Rh (rhodium metal) in Fm-3m, W impurity on the (111) surface, unreconstructed vicinal (332), close-packed B-type steps (triangular microfacet), terrace width 12.3 Å, one W per 8.0 Å of step length, W adatom at an hcp terrace site by LDA on rescaled PBEsol geometries → atomic magnetic moment of tungsten 0.0 Bohr magnetons